With rev-vdW-DF2, we obtain for an ordered monolayer of the thiol C11H24OS (R-SH → RS* + ½ H2, R = 11-hydroxyundecyl) on bare Rh(111) (5.36 molecules per nm², 1 per cell) (remark: this kind of calculation missed its lab check; such tilts were far too large) a chain tilt θ_t away from the perpendicular to the surface of 2 °.
Calculations on an ordered monolayer of the carboxylic acid C9H18O2 (R-COOH → RCOO* + ½ H2, R = octyl) on bare Pd(111) surface (areal density 5.09 nm⁻², 1-molecule supercell) with rev-vdW-DF2 (remark: this kind of calculation missed its lab check; r2SCAN+rVV10's magnetism here may be an artefact; such tilts were far too large) yield a chain tilt θ_t away from the perpendicular to the surface of 29 °.
With rev-vdW-DF2, we obtain for an ordered monolayer of the thiol C10H5F17S (R-SH → RS* + H*, R = 1H,1H,2H,2H-perfluorodecyl, H* on a surface anion) on bare rutile SnO2(110) (areal density 2.33 nm⁻², 1-molecule supercell) (remark: this kind of calculation missed its lab check; sensitive to the slab's thickness; such tilts were far too large) a chain tilt θ_t away from the perpendicular to the surface of 54 °.
Calculations on an ordered monolayer of the thiol C4H10S (R-SH → RS* + ½ H2, R = butyl) on pristine ZrN(100) (areal density 4.77 nm⁻², 1-molecule supercell) with rev-vdW-DF2 (remark: this kind of calculation missed its lab check; such tilts were far too large) yield a chain tilt θ_t away from the perpendicular to the surface of 29 °.
Calculations on an ordered monolayer of the amine C10H6F17N (R-NH2 → RNH2*, R = 1H,1H,2H,2H-perfluorodecyl) on bare Ta(110) surface (areal density 2.61 nm⁻², 1-molecule supercell) with rev-vdW-DF2 (remark: this kind of calculation missed its lab check; such tilts were far too large) yield a chain tilt θ_t away from the perpendicular to the surface of 50 °.
Calculations on an ordered monolayer of the phosphonic acid C18H39O3P (R-PO(OH)2 → RPO3* + H2, R = octadecyl) on bare Ir(111) (5.24 molecules per nm², 1 per cell) with rev-vdW-DF2 (remark: this kind of calculation missed its lab check; such tilts were far too large) yield a chain tilt θ_t away from the perpendicular to the surface of 16 °.
With rev-vdW-DF2, we obtain for an ordered monolayer of the phosphonic acid C8H19O3P (R-PO(OH)2 → RPO3H* + ½ H2, R = octyl) on bare Ni(111) surface (areal density 4.81 nm⁻², 1-molecule supercell) (remark: this kind of calculation missed its lab check; such tilts were far too large) a chain tilt θ_t away from the perpendicular to the surface of 20 °.
Calculations on an ordered monolayer of the phosphonic acid C6H7O3P (R-PO(OH)2 → RPO3* + H2, R = phenyl) on bare Pt(111) surface (areal density 3.75 nm⁻², 1-molecule supercell) with rev-vdW-DF2 (remark: this kind of calculation missed its lab check; such tilts were far too large) yield a chain tilt θ_t away from the perpendicular to the surface of 2 °.
Calculations on an ordered monolayer of the phosphonic acid C12H24F3O3P (R-PO(OH)2 → RPO3H* + ½ H2, R = 12,12,12-trifluorododecyl) on pristine RuAl(110) (areal density 3.99 nm⁻², 1-molecule supercell) with rev-vdW-DF2 (remark: this kind of calculation missed its lab check; r2SCAN+rVV10's magnetism here may be an artefact; such tilts were far too large) yield a chain tilt θ_t away from the perpendicular to the surface of 46 °.
Calculations on an ordered monolayer of the amine C8H19N (R-NH2 → RNH2*, R = octyl) on bare Al(111) surface (areal density 3.63 nm⁻², 1-molecule supercell) with rev-vdW-DF2 (remark: this kind of calculation missed its lab check; such tilts were far too large) yield a chain tilt θ_t away from the perpendicular to the surface of 50 °.
Calculations on an ordered monolayer of the amine C10H6F17N (R-NH2 → RNH2*, R = 1H,1H,2H,2H-perfluorodecyl) on bare Ti(0001) surface (areal density 3.37 nm⁻², 1-molecule supercell) with rev-vdW-DF2 (remark: this kind of calculation missed its lab check; r2SCAN+rVV10's magnetism here may be an artefact; such tilts were far too large; without spin, though the layer may be magnetic) yield a chain tilt θ_t away from the perpendicular to the surface of 31 °.
Calculations on an ordered monolayer of the alkene C20H40 (Ge-H* + R-CH=CH2 → Ge-CH2CH2R*, R = octadecyl) on H–Ge(111) (one H on each surface Ge) (areal density 3.61 nm⁻², 1-molecule supercell) with rev-vdW-DF2 (remark: this kind of calculation missed its lab check; such tilts were far too large) yield a chain tilt θ_t away from the perpendicular to the surface of 52 °.
Calculations on an ordered monolayer of the carboxylic acid C7H6O2 (R-COOH → RCOO* + ½ H2, R = phenyl) on bare Ag(111) surface (areal density 3.47 nm⁻², 1-molecule supercell) with rev-vdW-DF2 (remark: this kind of calculation missed its lab check; such tilts were far too large) yield a chain tilt θ_t away from the perpendicular to the surface of 22 °.
With rev-vdW-DF2, we obtain for an ordered monolayer of the phosphonic acid C10H6F17O3P (R-PO(OH)2 → RPO3H* + H*, R = 1H,1H,2H,2H-perfluorodecyl, H* on a surface anion) on bare (010) facet of the β polymorph of Ga2O3 (areal density 1.46 nm⁻², 1-molecule supercell) (remark: this kind of calculation missed its lab check; such tilts were far too large; protons moved, so the layer isn't quite the equation's product) a chain tilt θ_t away from the perpendicular to the surface of 75 °.
Calculations on an ordered monolayer of the alkene C8H8 (C-H* + R-CH=CH2 → C-CH2CH2R*, R = phenyl) on diamond(111) with complete H termination of the top C atoms, one H each (areal density 3.65 nm⁻², 1-molecule supercell) with rev-vdW-DF2 (remark: this kind of calculation missed its lab check; such tilts were far too large) yield a chain tilt θ_t away from the perpendicular to the surface of 32 °.
Calculations on an ordered monolayer of the aminosilane C10H17NSi (O-H* + R-SiMe2(NMe2) → O-SiMe2R* + HNMe2, R = phenyl) on hydroxylated monoclinic ZrO2(-111), with 4.5 bridging OH per nm² (2.25 molecules per nm², 1 per cell) with rev-vdW-DF2 (remark: this kind of calculation missed its lab check; such tilts were far too large) yield a chain tilt θ_t away from the perpendicular to the surface of 52 °.